DFT results

Calculations on PbGe3Te4 (R3m) with HSE06 with spin-orbit coupling yield a band gap by HSE06 with spin-orbit coupling of 0.12 eV.
With HSE06 with spin-orbit coupling, we obtain for KCuSe2 (Pnma) a band gap by HSE06 with spin-orbit coupling of 0.00 eV, an inversion energy by HSE06 (negative if inverted) of -0.30 eV and a topological band gap by HSE06 of 0.00 eV.
Calculations on InAsSe (C2/m) with HSE06 with spin-orbit coupling yield a band gap by HSE06 with spin-orbit coupling of 0.00 eV, an inversion energy by HSE06 (negative if inverted) of 0.77 eV and a topological band gap by HSE06 of 0.00 eV.
Calculations on AgTe2 (Pa-3) with HSE06 with spin-orbit coupling yield a band gap by HSE06 with spin-orbit coupling of 0.00 eV and a topological band gap by HSE06 of 0.00 eV.
Calculations on bismuth antimonide (R3m) with HSE06 with spin-orbit coupling yield a band gap by HSE06 with spin-orbit coupling of 0.00 eV and a topological band gap by HSE06 of 0.00 eV.
Calculations on GeSiTe3 (P-31m) with HSE06 with spin-orbit coupling yield a band gap by HSE06 with spin-orbit coupling of 0.00 eV and a topological band gap by HSE06 of 0.00 eV.
Calculations on Si2Te (R-3m) with HSE06 with spin-orbit coupling yield a band gap by HSE06 with spin-orbit coupling of 0.00 eV and a topological band gap by HSE06 of 0.00 eV.
Calculations on Cs4Tl2O (R-3m) (spins: c) with HSE06 with spin-orbit coupling, spins along c yield a band gap by HSE06 with spin-orbit coupling of 0.51 eV and an inversion energy by HSE06 (negative if inverted) of 0.54 eV.
Calculations on Sc2NiS (Cmcm) with HSE06 with spin-orbit coupling yield a band gap by HSE06 with spin-orbit coupling of 0.00 eV.
With HSE06 with spin-orbit coupling, we obtain for ScAsS (P2_1/m) a band gap by HSE06 with spin-orbit coupling of 0.00 eV.
Calculations on ZrMoAl6 (P4/mmm) with HSE06 with spin-orbit coupling yield a band gap by HSE06 with spin-orbit coupling of 0.00 eV and an inversion energy by HSE06 (negative if inverted) of -2.69 eV.
Calculations on rock-salt YBi (Fm-3m) with HSE06 with spin-orbit coupling yield a band gap by HSE06 with spin-orbit coupling of 0.00 eV and an inversion energy by HSE06 (negative if inverted) of -0.11 eV.
Calculations on InSbTe3 (R3m) with HSE06 with spin-orbit coupling yield a band gap by HSE06 with spin-orbit coupling of 0.00 eV and a topological band gap by HSE06 of 0.00 eV.
Calculations on Rb2Se3 (Cmc2_1) with HSE06 with spin-orbit coupling yield a band gap by HSE06 with spin-orbit coupling of 1.43 eV.
With HSE06 with spin-orbit coupling, we obtain for Y2SeS2 (Pnma) a band gap by HSE06 with spin-orbit coupling of 1.22 eV, an inversion energy by HSE06 (negative if inverted) of 2.18 eV and a topological band gap by HSE06 of 0.00 eV.